BiMnF5 (C2/c, monoclinic) / r2SCAN+U shifted to the HSE06 gap / refractive index in the long-wavelength limit 1.72 / electronic part of the relative permittivity (εel) 2.97 / refractive index at a wavelength of 589 nm 1.75 / birefringence Δn at long wavelengths 0.045 / optical birefringence at 589 nm 0.046 / V-number 40